Calculated properties

Crystal  Symmetry  Functional  Result
CsCeAgS3  No. 63  r2SCAN with spin–orbit coupling  SOC-induced valence-band spin splitting 0.00 meV; k-linear spin-splitting coefficient of the valence band 0.00 eV Å; conduction-electron spin splitting 0.00 meV; SOC-induced spin-splitting parameter α (conduction band) 0.00 eV Å
C4H5CdClN2O3  No. 14  r2SCAN+rVV10  energy above the ground-state hull 164 meV atom⁻¹; cohesive energy of the solid 4.58 eV/atom; mass density 2.61 g/cm³
Sr2Pd4ZnIn3  No. 115  r2SCAN  ⟨q_Bader⟩(Sr) 1.44 e; ⟨q_Bader⟩(Pd) -0.93 e; ⟨q_Bader⟩(Zn) 0.13 e; ⟨q_Bader⟩(In) 0.24 e
Na6Ge2S7  C2/c  HSE06  computed VBM–CBM gap 3.7 eV